First-principles data

Q: What does ωB97M-V//PBE0-D3(BJ) give for the gas-phase reaction SiMe3(OEt) + NH3 → SiMe2(NH2)(OEt) + CH4?
A: The reaction enthalpy at 298 K is -66.9 kJ/mol, the Gibbs energy of reaction at 298 K and 1 bar is -66 kJ/mol, the Gibbs energy of reaction at 500 K and 1 bar is -66 kJ/mol and the Gibbs energy of reaction at 700 K and 1 bar is -65 kJ/mol.

Task: estimate the transition-state theory on optB88-vdW//r2SCAN+rVV10 result for the reaction HfCp(NMe2)3 → C11H22HfN3* + H* (by C-H scission; HfCp(NMe2)3 = (cyclopentadienyl)tris(dimethylamido)hafnium) at a full inhibitor layer of trichloro(propyl)silane (bound by Si(nPr)Cl3 → SiC3H7* + 3 Cl*; 1.3 per nm²) on W(110) (clean surface) (10 Pa gas pressure, 1.48 nm² cell) (remark: not checked against measurements; assumes that the H is carried off; the inhibitors move aside, over an unknown barrier; with estimated vibrations).
Answer: log10 of the net rate per site in s⁻¹, ignoring competing reactions (150 °C) 0.0, log10 of the net rate per site in s⁻¹, ignoring competing reactions (250 °C) -1.4 and log10 of the net rate per site in s⁻¹, ignoring competing reactions (350 °C) -2.3